bare alpha-Al₂O₃ (0001), surface Al atom (bonded to 3 O, and to I of the adsorbate; 0.2 Å above the adsorbate-free surface's top heavy atom) beside intact adsorbed HI, coverage 0.73 × 10¹⁴ cm⁻² by HSE06 ΔSCF on r2SCAN+rVV10 geometries (remark: its lab check passed, but had no case like this; at best metastable, as a reacted form is lower) => Al 2p3/2 CLS relative to the substrate component 0.06 eV
clean (101̄0)-oriented AlN surface, surface Al atom (bonded to 3 N, and to O of the adsorbate; level with the adsorbate-free surface's top heavy atom; Al-N 1.78 to 1.87 Å, Al-adsorbate O 1.97 Å) beside intact adsorbed CoCp(CO)2, coverage 1.08 × 10¹⁴ cm⁻² by HSE06 ΔSCF on r2SCAN+rVV10 geometries (remark: its lab check passed, but had no case like this) => Al 2p3/2 CLS relative to the substrate component 0.61 eV
α-cristobalite SiO2(101) with 4.9 single silanols per nm², Al atom (in CH3AlClO3; bonded to C and Cl, and to 2 O of the surface) of the adsorbed product of the step O-AlMeCl* + O3 → O-AlCl(CH2-OOOH)* (earlier: AlMe2Cl monomer binds at O-H and loses Me as CH4), coverage 0.61 per nm² by HSE06 ΔSCF on r2SCAN+rVV10 geometries (remark: not checked against measurements; the product may have lower forms) => Al 2p3/2 binding energy shift relative to Al bonded to 2 C and Cl in gas-phase AlMe2Cl -0.23 eV